{"formula": "CsCl-type LuMg", "xc": "PBEsol", "C44 [GPa]": 50.34, "ν_H": 0.263}
{"formula": "Ti2HfCN2", "sg": "No. 139", "xc": "PET-OMat-S (machine-learned potential)", "C44 [GPa]": 149.3, "ν_H": 0.229, "speed of sound (longitudinal, polycrystalline) [km s⁻¹]": 7.642, "aggregate shear-wave velocity V_S [km s⁻¹]": 4.531, "Θ_D (elastic) [K]": 678.3}